| Crystal | Symmetry | System | Theory | Remark | Result |
|---|---|---|---|---|---|
| CmCl₃ | P6₃/m | (101̄0) face, d_slab = 6.4 Å | GGA-PBEsol | - | maximum local spin moment 6.643 μB |
| In₂Ga₂Al₃As₇ | Cm | neutral arsenic vacancy defect (Vac_As) (site 2 of 7), calculated in a cell of 56 atoms | GGA-PBEsol | doubtful: the moment doesn't fit the electron count, so bands are partly filled on this k-mesh | theoretical HOMO-LUMO energy gap ΔEHL 0.000 eV |
| Ir₄ZnSn₇ | Amm2 | dopant pair: middle | r²SCAN | doubtful | E(pair) − E(isolated defects) 0.062 eV |
| ZrFeGa₅ | P4/mmm | neutral iron vacancy defect (Vac_Fe), calculated in a cell of 28 atoms | HSEsol | - | density of states N(E) averaged over approximately EF ± 0.4 eV 0.275 states/eV per atom |